HSE06 gives YNbN2 in P63/mmc a calculated E_g of 0.34 eV.
r2SCAN+rVV10 predicts that Nb3Se8Br4 in No. 10 has a calculated E_g of 0.53 eV.